Calculated properties

Formula  Space group  System  Method  Length of the most stretched Ru–Ru bond at 0% tensile strain [angstrom]  Length of the most stretched Ru–Ru bond at 1% tensile strain [angstrom]  Length of the most stretched Ru–Ru bond at 2.5% tensile strain [angstrom]  Length of the most stretched Ru–Ru bond at 5% tensile strain [angstrom]
Ru  Fm-3m  [211] tensile deformation with full transverse and shear relaxation  r2SCAN  2.676  2.694  2.722  2.768